Calculated properties

KAlS₂O₈ in C2/m; DFT (r2SCAN); theoretical least direct gap 6.74 eV
U₂TlK₃Te₆ in C2/m; hybrid DFT (HSE06); theoretical least direct gap 1.14 eV
orthorhombic Ca₂Si; DFT (r2SCAN); theoretical least direct gap 0.53 eV; vs experiment: band gap 0.9 eV (298 K)
C₁₂H₁₆CdK₂N₁₂O₁₆ in C2/m; hybrid DFT (HSE06); theoretical least direct gap 6.25 eV; theoretical band gap with spin-orbit coupling 6.25 eV
Cs₂PoO₃ in P321; r2SCAN+rVV10; theoretical least direct gap 3.74 eV; theoretical band gap with spin-orbit coupling 3.51 eV
Li10N3Cl in P-6m2; hybrid DFT (HSE06); theoretical least direct gap 2.83 eV; theoretical band gap with spin-orbit coupling 2.50 eV
MoY₂CaO₆ in P1; hybrid DFT (HSE06); theoretical least direct gap 2.03 eV
Zn₂RaP₂ in I4/mmm; hybrid DFT (HSE06); theoretical least direct gap 1.13 eV; theoretical band gap with spin-orbit coupling 0.64 eV; theoretical least direct gap with spin-orbit coupling 1.10 eV
Ca₃BN₃ in P4/mmm; GW (G0W0 from r2SCAN); theoretical least direct gap 1.73 eV; quasiparticle weight at valence top 0.74; quasiparticle weight at conduction bottom 0.81
CuRbPS₄ in I4/mcm; r2SCAN+rVV10; theoretical least direct gap 0.78 eV
KCdAs in P4/nmm; hybrid DFT (HSE06); theoretical least direct gap 0.90 eV; theoretical band gap with spin-orbit coupling 0.81 eV
VAlCa₂O₆ in C2/m; hybrid DFT (HSE06); theoretical least direct gap 2.80 eV; theoretical band gap with spin-orbit coupling 2.80 eV